Calculated properties

GW (G₀W₀@LDA) predicts that titanium orthosilicate (TiSiO4) in Cmmm (fixed SiGeO4 cell) has a computed band gap of 3.0 eV.
GGA-PBE gives orthorhombic lanthanum lutetium oxide (fixed LaInO3 cell) a ⟨dNN⟩ of 2.228 Å and an avg. NN distance at the Lu site (6 neighbors) of 2.204 Å.
GGA-PBEsol gives manganese monogermanide (MnGe) in P213 an atomic volume of 13 Å³/atom.
PBEsol+D3(BJ) predicts that MgZn2S3 in P3m1 has a directionally averaged hole effective mass (harmonic mean) of 0.422 mₑ.
rev-vdW-DF2 gives Pb8S3Se5 in Pm (biaxially strained by +0.8% in the (001) plane) a longest Pb–neighbour distance in the first coordination sphere of 3.199 Å and a lattice strain Δd/d0 of the (001) planes of -0.129 %.
GGA-PBE gives PbAl2SnO6 in P4/mmm a B0 of 164 GPa.
DFT-LDA gives NiAs-type molybdenum mononitride in P63/mmc a density of states N(E) averaged over approximately EF ± 0.2 eV of 0.473 states/eV per atom and a Fermi-surface average of vF of 6.897 10⁵ m/s.
EAM (force field) predicts that Co2Ni in P4/nmm has an atomic volume of 11 Å³/atom.